Within PBE, a (100) slab of PdNiGeSi (about 8 Å thick, orientation given in the ordered crystal's axes, with platinum in place of the outermost germanium) is found to have a nearest-neighbor distance averaged over all atoms of 2.339 Å, a height difference Δz between the highest and lowest atoms of 6.634 Å and a substituent–host nearest-neighbor distance in the film of 2.381 Å.